Simulation summary

[PBEsol ΔSCF on r²SCAN+rVV10 geometries] α-cristobalite SiO₂(101) surface with 4.9 single silanol groups per nm², C atom (in C3H11HfO6Ti; bonded to 3 H and O; one of 3 alike) of the adsorbed product of the step Hf-O-H* + Ti(OMe)4 → Hf-O-Ti(OMe)3* + MeOH (earlier: HfCl4 binds at O-H and loses Cl as HCl, then H2O replaces the grafted group's Cl with OH, releasing HCl (three times)), coverage 0.61 per nm² (remark: its lab check passed, but had no case like this; the product may have lower forms): core-level C 1s binding energy (from the vacuum level of the adsorbate-free surface, calibrated to one measured line) = 292.49 eV